DFT results

compound  symmetry  system  functional  remark  result
Cd4Hg3Te7  Cm  Cl substituting for Te (site 1 of 7), 1 in 21  r2SCAN  doubtful: a label or description may not fit the structure that was computed  mean distance from the doped site to its 4 nearest neighbours 3.023 Å
ordered In₀.₅Ga₀.₅As₀.₂₅Sb₀.₇₅  P3m1  tellurium-for-arsenic substitution, 1/4 substitution  r2SCAN  doubtful: the k-mesh, or the interpolation on it, may be too coarse  mean distance from the doped site to its 4 nearest neighbours 2.916 Å
LaYCu₂O₂Te₂  P4mm  iodine-for-tellurium substitution (site 1 of 2), 1/8 substitution  r2SCAN  -  mean distance from the doped site to its 4 nearest neighbours 3.487 Å; change in volume per atom 3.504 %
B₃N₂As  P3m1  tellurium-for-arsenic substitution (site 2 of 2), 1/8 substitution  r2SCAN  -  mean distance from the doped site to its 4 nearest neighbours 2.921 Å; change in volume per atom 15.07 %
InGaAlSb3  P3m1  Si substituting for Al (site 2 of 2), 12.5% Si  r2SCAN  doubtful: the k-mesh, or the interpolation on it, may be too coarse  mean distance from the doped site to its 4 nearest neighbours 2.674 Å
LiEuPSe₄  Ama2  arsenic-for-phosphorus substitution, x_As = 25%  PBEsol  doubtful: the run may have ended in a false, metastable or unconverged electronic or spin state  mean distance from the doped site to its 4 nearest neighbours 2.403 Å
24R-SiC  R3m  Cl substituting for C (site 3 of 8), 12.5% Cl  r2SCAN  doubtful: the result may have an error that comes from the set-up or the analysis  mean distance from the doped site to its 4 nearest neighbours 2.820 Å
ordered AlP₀.₆As₀.₂Sb₀.₂  R3m  oxygen-for-phosphorus substitution (site 2 of 3), 1/12 substitution  r2SCAN  doubtful: the cells may differ in a second way, such as a distortion that only some of them made, so their differences needn't come from the stated change  mean distance from the doped site to its 4 nearest neighbours 2.266 Å
Cu₂CdSnTe₄  I4̄2m  calcium-for-cadmium substitution, 1/4 substitution  HSE06  -  mean distance from the doped site to its 4 nearest neighbours 3.017 Å; change in volume per atom 1.609 %
CdInPS  R3m  gold-for-cadmium substitution, 1/7 substitution  r2SCAN  doubtful: two programs disagree under PBEsol  mean distance from the doped site to its 4 nearest neighbours 2.524 Å
Ga₂Al₅P₄Sb₃  R3m  tin-for-aluminum substitution (site 1 of 5), x_Sn = 5%  r2SCAN  doubtful: the k-mesh, or the interpolation on it, may be too coarse  mean distance from the doped site to its 4 nearest neighbours 2.581 Å
Cd₅ZnS₅Te  Cm  indium-for-cadmium substitution (site 2 of 5), x_In = 6.67%  r2SCAN  doubtful: the k-mesh, or the interpolation on it, may be too coarse  mean distance from the doped site to its 4 nearest neighbours 2.660 Å
chalcopyrite AgGaS2  I-42d  Bi substituting for Ag, 25% Bi  r2SCAN  doubtful: the cells may differ in a second way, such as a distortion that only some of them made, so their differences needn't come from the stated change  mean distance from the doped site to its 4 nearest neighbours 2.927 Å
disilver dimolybdate  P1̄  tungsten-for-molybdenum substitution (4-fold site), 1/8 substitution  HSE06  -  mean distance from the doped site to its 4 nearest neighbours 1.835 Å; change in volume per atom -0.100 %
CdHgSeTe  P1  Cl substituting for Te (site 2 of 3), 1 in 9  r2SCAN  doubtful: the cells may differ in a second way, such as a distortion that only some of them made, so their differences needn't come from the stated change  mean distance from the doped site to its 4 nearest neighbours 2.996 Å
Cu₂CdGeS₂Te₂  Fmm2  oxygen-for-sulfur substitution, 1/8 substitution  r2SCAN  doubtful: the result may have an error that comes from the set-up or the analysis  mean distance from the doped site to its 4 nearest neighbours 2.369 Å
Ga₅Al₂Sb₇  I4̄m2  tin-for-antimony substitution (site 4 of 4), x_Sn = 7.14%  r2SCAN  doubtful: the k-mesh, or the interpolation on it, may be too coarse  mean distance from the doped site to its 4 nearest neighbours 2.645 Å
stannite Cu2ZnGeSe4  I-42m  Si substituting for Se, 1 in 16  r2SCAN  doubtful: the k-mesh, or the interpolation on it, may be too coarse  mean distance from the doped site to its 4 nearest neighbours 2.339 Å
monazite-type lanthanum orthovanadate  -  indium-for-vanadium substitution, 1/4 substitution  HSE06  -  mean distance from the doped site to its 4 nearest neighbours 2.105 Å; change in volume per atom 6.118 %
zinc-blende cadmium(II) selenide  -  scandium-for-cadmium substitution, 1/16 substitution  r2SCAN  doubtful: a missing or small moment may come from starting with too little spin, or none  mean distance from the doped site to its 4 nearest neighbours 2.591 Å
Yb₂FeS₄  I4₁/amd  copper-for-iron substitution, 1/4 substitution  PBEsol  doubtful: the run may have ended in a false, metastable or unconverged electronic or spin state  mean distance from the doped site to its 4 nearest neighbours 2.304 Å; change in volume per atom -0.541 %
AgH₄WNS₄  I4̄  germanium-for-nitrogen substitution, 1/4 substitution  r2SCAN+D3(BJ)  -  mean distance from the doped site to its 4 nearest neighbours 1.516 Å; change in volume per atom 3.793 %
tetragonal silver indium disulfide  -  arsenic-for-silver substitution, 1/8 substitution  r2SCAN  doubtful: a label or description may not fit the structure that was computed  mean distance from the doped site to its 4 nearest neighbours 2.613 Å
Cu₂SnTe₃  Imm2  lead-for-copper substitution, 1/10 substitution  r2SCAN  doubtful: a label or description may not fit the structure that was computed  mean distance from the doped site to its 4 nearest neighbours 3.092 Å